{"formula": "CoV", "sg": "Pm-3m", "xc": "r2SCAN", "atomic volume [Å³/atom]": 12.1}
{"formula": "Li2VO2F (lithium vanadium oxyfluoride)", "sg": "C2/m", "xc": "r2SCAN+U", "energy above the ground-state hull [meV per atom]": 4, "density ρ [g/cc]": 3.70}
{"formula": "NaMoCl6", "sg": "P42/m", "xc": "r2SCAN+U+rVV10", "mean Bader effective charge QB of Na [e]": 0.89, "mean Bader effective charge QB of Mo [e]": 2.18, "mean Bader effective charge QB of Cl [e]": -0.51}
{"formula": "CuRh5Sc4", "sg": "P4/mmm", "xc": "r2SCAN", "closest Rh–Cu contact distance [Å]": 2.63, "closest Sc–Rh contact distance [Å]": 2.70}